Task: estimate the r2SCAN meta-GGA result for Zn9Co3Sc in C2/m, monoclinic.
Answer: d(log moment)/d(log volume) 1.54 and bulk modulus −V(∂P/∂V) 112 GPa